Calculated properties

compound; symmetry; case; functional; calculated electronic band gap [eV]
C4H6O2S2; P-1; at 1.5 GPa; PBEsol+D3(BJ); 2.37